Simulation summary

When dicarbonyl(methylcyclopentadienyl)(nitrosyl)molybdenum adsorbed on a full inhibitor layer of bis(dimethylamino)dimethylsilane (bound by SiMe2(NMe2)2 → SiC4H12N* + C2H6N*; 1.3 per nm²) on bare W(110) (1.48 nm² cell) is calculated with optB88-vdW//r²SCAN+rVV10 (remark: not checked against measurements), the molecular ΔE_ads (negative for binding) is -0.51 eV. We ran rev-vdW-DF2//r²SCAN+rVV10 on RuO4 adsorbed on a full inhibitor layer of butylamine (bound by BuNH2 → C4H11N*; 1.7 per nm²), less one molecule per cell, on amorphous Si3N4 with 4.3 NH2 and 4.3 NH per nm² (1.16 nm² cell) (remark: not checked against measurements; a better pose may have been missed; one patch of a glass that a learned potential made; the adsorbed precursor is ionized, so this holds only at about one per cell; the slab has a lower form) and found that its molecular ΔE_ads (negative for binding) is -0.85 eV.